At the transition-state theory on PBEsol with r2SCAN+rVV10's prefactor level, a single titanium adatom at a close-packed step of Cu(100) (remark: the same calculation in r2SCAN+rVV10 missed its lab check on barriers) shows a Γ_edge per path for hops along the step foot at 25 °C of 1.4e+07 s⁻¹, a Γ_edge per path for hops along the step foot at 100 °C of 1.6e+08 s⁻¹, a Γ_edge per path for hops along the step foot at 250 °C of 2.6e+09 s⁻¹ and a Γ_edge per path for hops along the step foot at 400 °C of 1.2e+10 s⁻¹.

At the transition-state theory on r2SCAN+rVV10 with PBEsol's prefactor level, a single Rh adatom at an A step (with a square microfacet), with Mn in every second site of its edge, of Rh(111) (remark: this method missed its lab check on barriers; the adatom is metastable, as it's lower once it enters or rearranges the surface; the added element's arrangement is assumed) shows a Γ_edge per path for hops along the step foot at 25 °C of 0.070 s⁻¹, a Γ_edge per path for hops along the step foot at 100 °C of 44 s⁻¹, a Γ_edge per path for hops along the step foot at 250 °C of 69000 s⁻¹ and a Γ_edge per path for hops along the step foot at 400 °C of 4.1e+06 s⁻¹.